Simulation summary

[DFT-PBEsol] FePt2Ga [P4/mmm]: Hill-averaged Young's modulus = 199.0 GPa, elastic modulus C11 = 288.1 GPa, elastic modulus C12 = 185.0 GPa, elastic modulus C13 = 179.5 GPa, elastic modulus C33 = 301.4 GPa, elastic modulus C44 = 72.41 GPa
[DFT-PBEsol] MnCu3Te4 [P-43m]: Hill-averaged Young's modulus = 36.73 GPa, Poisson's ratio (Hill) = 0.260, speed of sound (longitudinal, polycrystalline) = 2.600 km/s, transverse elastic wave velocity in the polycrystal = 1.481 km/s, Debye temperature from elastic constants = 170.8 K
[DFT-PBEsol] Rh5Co [P-3m1]: Hill-averaged Young's modulus = 409.9 GPa, elastic modulus C11 = 532.5 GPa, elastic modulus C12 = 173.7 GPa, elastic modulus C13 = 141.7 GPa, elastic modulus C33 = 541.8 GPa, elastic modulus C44 = 141.6 GPa
[DFT-PBEsol] Fe2CoB2 [P4/mbm]: Hill-averaged Young's modulus = 331.7 GPa, elastic modulus C11 = 399.3 GPa, elastic modulus C12 = 195.2 GPa, elastic modulus C13 = 228.0 GPa, elastic modulus C33 = 331.2 GPa, elastic modulus C44 = 210.8 GPa